First-principles data

crystal & symmetry & case & functional & remark & result \\
\hline
MgIn2 & Cmmm & - & r2SCAN+D3(BJ) & - & mean density of states in a window of roughly ±0.2 eV centred on EF 0.371 states/eV per atom \\
HfPtZn4 & No. 191 & - & N12-SX & - & mean density of states in a window of roughly ±0.2 eV centred on EF 0.202 states/eV per atom \\
CuZr3N4 & No. 139 & - & PBEsol & - & mean density of states in a window of roughly ±0.2 eV centred on EF 0.281 states/eV per atom; Voigt–Reuss–Hill shear modulus 122.5 GPa; isotropic Young's modulus in the Voigt–Reuss–Hill (VRH) scheme 314.4 GPa; elastic tensor component C11 443.7 GPa; elastic tensor component C12 199.6 GPa; elastic tensor component C13 135.4 GPa \\
CaMgZnAl & No. 216 & at 4.5 gigapascals & LDA & - & mean density of states in a window of roughly ±0.2 eV centred on EF 0.283 states/eV per atom; mean Fermi speed 9.316 10⁵ m/s \\
Ti2Cr & No. 63 & +2.4% uniaxial deformation along [010], cell otherwise fixed & r2SCAN & - & mean density of states in a window of roughly ±0.2 eV centred on EF 1.381 states/eV per atom; E_strained − E_unstrained 5.329 meV per atom; uniaxial stress (+ tensile, − compressive) 4.468 GPa \\
Hf8Pd & No. 139 & - & LDA & - & mean density of states in a window of roughly ±0.2 eV centred on EF 1.192 states/eV per atom \\
orthorhombic nickel monosilicide & No. 62 & +2% uniaxial deformation along [100], cell otherwise fixed & r2SCAN+rVV10 & - & mean density of states in a window of roughly ±0.2 eV centred on EF 0.238 states/eV per atom; E_strained − E_unstrained 4.616 meV per atom; uniaxial stress (+ tensile, − compressive) 6.155 GPa \\
SrRhCl6 & No. 166 & - & r2SCAN & doubtful: it relaxed to a cell whose proportions differ from the given one's by over 8% & mean density of states in a window of roughly ±0.2 eV centred on EF 0.509 states/eV per atom; spin polarization around the Fermi energy -96.02 %; elastic tensor component C11 13.07 GPa; elastic tensor component C12 14.45 GPa; elastic tensor component C13 30.09 GPa; elastic tensor component C33 82.06 GPa \\
ZrW2C & No. 194 & - & PBEsol & - & mean density of states in a window of roughly ±0.2 eV centred on EF 0.734 states/eV per atom \\
Ti2As & I4/mmm & - & r2SCAN & - & mean density of states in a window of roughly ±0.2 eV centred on EF 0.642 states/eV per atom \\
NiAl2 & No. 225 & - & GW (G₀W₀@PBE) & - & mean density of states in a window of roughly ±0.2 eV centred on EF 0.498 states/eV per atom; mean Fermi speed 7.592 10⁵ m/s \\
FePd2Cu & P4/mmm & -1.5% uniaxial strain along [001] & HISS & doubtful: it relaxed to a cell whose proportions differ from the given one's by over 8% & mean density of states in a window of roughly ±0.2 eV centred on EF 0.206 states/eV per atom; spin polarization around the Fermi energy -15.01 %; maximum local spin moment 3.636 μB; uniaxial stress (+ tensile, − compressive) 2.544 GPa \\
W3SSe5 & No. 156 & - & r2SCAN+rVV10 & - & mean density of states in a window of roughly ±0.2 eV centred on EF 0.365 states/eV per atom; Voigt–Reuss–Hill shear modulus 28.19 GPa; isotropic Young's modulus in the Voigt–Reuss–Hill (VRH) scheme 69.79 GPa; elastic tensor component C11 154.2 GPa; elastic tensor component C12 -2.77 GPa; elastic tensor component C13 27.06 GPa \\
ZrTiSb2O & No. 12 & - & PBEsol & - & mean density of states in a window of roughly ±0.2 eV centred on EF 0.476 states/eV per atom \\
TiRu2RhAl2 & No. 65 & - & r2SCAN & - & mean density of states in a window of roughly ±0.2 eV centred on EF 0.339 states/eV per atom; polarization-averaged intraband plasma energy 4.682 eV; direction-averaged ρλ 14.51 10⁻¹⁶ Ω m² \\
B2 cobalt monosilicide & - & - & PBEsol & - & mean density of states in a window of roughly ±0.2 eV centred on EF 0.903 states/eV per atom; mean Fermi speed 2.575 10⁵ m/s; spin polarization around the Fermi energy -53.08 %; maximum local spin moment 0.476 μB; energy per atom referenced to the P213 structure 204.5 meV per atom \\
Pd2Au2Zn & No. 139 & - & HSE06 & - & mean density of states in a window of roughly ±0.2 eV centred on EF 0.203 states/eV per atom \\
CuSn2Sb & No. 160 & - & PBEsol & - & mean density of states in a window of roughly ±0.2 eV centred on EF 0.480 states/eV per atom; polarization-averaged intraband plasma energy 7.599 eV; in-plane Drude plasma frequency 6.540 eV; c-axis Drude plasma frequency 9.365 eV; direction-averaged ρλ 9.339 10⁻¹⁶ Ω m²; resistivity–mean free path product in the basal plane 12.73 10⁻¹⁶ Ω m² \\
CaLa2Te3 & No. 164 & +1.8% [0001]/[1-100] shear strain & r2SCAN & - & mean density of states in a window of roughly ±0.2 eV centred on EF 0.452 states/eV per atom; E_strained − E_unstrained 1.408 meV per atom; tangential stress 0.746 GPa \\
InSn & No. 59 & - & HSE06 & - & mean density of states in a window of roughly ±0.2 eV centred on EF 0.423 states/eV per atom \\
Ba2ScZrO6 & No. 12 & with the lattice vectors of Ba2YZrO6 & MS-B86bl & - & mean density of states in a window of roughly ±0.2 eV centred on EF 0.675 states/eV per atom \\
Sc2Sn & P63/mmc & - & LDA+SOC & - & mean density of states in a window of roughly ±0.2 eV centred on EF 1.577 states/eV per atom \\
V2WB6 & No. 166 & - & LDA (VWN) & - & mean density of states in a window of roughly ±0.2 eV centred on EF 0.470 states/eV per atom \\
BaPt3Ag2 & No. 191 & with the lattice vectors of BaPt3Cu2 & PBEsol & - & mean density of states in a window of roughly ±0.2 eV centred on EF 0.530 states/eV per atom \\